{"formula": "ZnHfN2", "sg": "Pna21, #33", "xc": "r2SCAN meta-GGA", "magnetic moment [μB per atom]": 0.00}
{"formula": "Os2Ir5Al8", "sg": "Cmmm", "xc": "r2SCAN meta-GGA", "magnetic moment [μB per atom]": 0.00}